| crystal | symmetry | case | theory | result |
|---|---|---|---|---|
| IrI3 | C2/m, monoclinic | 193Ir Mössbauer parameters | r²SCAN+rVV10 | iridium isomer shift referenced to metallic iridium -1.46 mm/s |
| Rb4IrO5 | I4, tetragonal | 193Ir Mössbauer parameters | r2SCAN meta-GGA | iridium isomer shift referenced to metallic iridium 0.88 mm/s |
| BaIr2GaP | I4mm, tetragonal | 193Ir Mössbauer parameters | r2SCAN meta-GGA | iridium isomer shift referenced to metallic iridium -0.46 mm/s |
| HfZrNiIr | F-43m, cubic | 193Ir Mössbauer parameters | r2SCAN meta-GGA | iridium isomer shift referenced to metallic iridium 2.30 mm/s; Mössbauer quadrupole splitting of iridium 0.00 mm/s |
| ZrIrSb | F-43m | 193Ir Mössbauer spectrum | r2SCAN meta-GGA | iridium isomer shift referenced to metallic iridium 0.32 mm/s; Mössbauer quadrupole splitting of iridium 0.00 mm/s |
| ScIr3Si7 | R-3c, rhombohedral | 193Ir Mössbauer parameters | r2SCAN meta-GGA | iridium isomer shift referenced to metallic iridium 0.54 mm/s |
| TiRh2Ir | P4/mmm, tetragonal | 193Ir Mössbauer parameters | r2SCAN meta-GGA | iridium isomer shift referenced to metallic iridium 1.14 mm/s |
| GdIrSi | Pnma, orthorhombic | 193Ir Mössbauer parameters | r2SCAN meta-GGA | iridium isomer shift referenced to metallic iridium 0.41 mm/s |
| Sc4MgRhIr2 | R-3m, rhombohedral | 193Ir Mössbauer parameters | r2SCAN meta-GGA | iridium isomer shift referenced to metallic iridium 1.70 mm/s |
| Y4IrSe3 | Cmmm, orthorhombic | 193Ir Mössbauer parameters | r2SCAN meta-GGA | iridium isomer shift referenced to metallic iridium 3.26 mm/s |
| Fe14RuIr | Cmmm | 193Ir Mössbauer spectrum | r2SCAN meta-GGA | iridium isomer shift referenced to metallic iridium 0.93 mm/s |
| SrRhIr2Ga4 | R-3m, rhombohedral | 193Ir Mössbauer parameters | r2SCAN meta-GGA | iridium isomer shift referenced to metallic iridium -0.24 mm/s |